Calculated properties

According to r2SCAN meta-GGA, Cu6Si (R-3m) has a density of 8.38 g cm⁻³, an E_compound − E_competing phases of 45 meV atom⁻¹, a cohesion energy of 4.02 eV per atom and a D(EF) of 0.27 per eV per atom. According to r2SCAN meta-GGA, monoclinic Li₃Ni₄CrO₈ (C2/m) has a density of 5.25 g cm⁻³, an E_compound − E_competing phases of 9 meV atom⁻¹, a cohesion energy of 4.78 eV per atom and a D(EF) of 0.18 per eV per atom. According to r2SCAN+rVV10, orthorhombic AgC₄N₃ (silver(I) tricyanomethanide) (Ima2) has a density of 2.77 g cm⁻³, an E_compound − E_competing phases of 523 meV atom⁻¹ and a cohesion energy of 5.54 eV per atom. According to r2SCAN+rVV10, orthorhombic Sc₃AlC₃ (Pmma) has a density of 3.23 g cm⁻³, an E_compound − E_competing phases of 76 meV atom⁻¹, a cohesion energy of 6.21 eV per atom and a D(EF) of 0.26 per eV per atom. According to r2SCAN meta-GGA, trigonal Ti₃₆F (P-3m1) (no spin) has a density of 4.60 g cm⁻³, a cohesion energy of 4.67 eV per atom and a D(EF) of 0.817 per eV per atom. According to r2SCAN meta-GGA, monoclinic TiAs₂O₇ (titanium pyroarsenate) (C2/c) has a density of 4.07 g cm⁻³, an E_compound − E_competing phases of 5 meV atom⁻¹ and a cohesion energy of 4.88 eV per atom. According to r2SCAN meta-GGA, triclinic ordered SrHgSe₀.₁₂₅S₁.₈₇₅ (P1) has a density of 4.86 g cm⁻³, an E_compound − E_competing phases of 63 meV atom⁻¹ and a cohesion energy of 3.33 eV per atom. According to r2SCAN meta-GGA, cubic CaIn (Pm-3m) has a density of 4.55 g cm⁻³, an E_compound − E_competing phases of 7 meV atom⁻¹, a cohesion energy of 2.82 eV per atom and a D(EF) of 0.43 per eV per atom.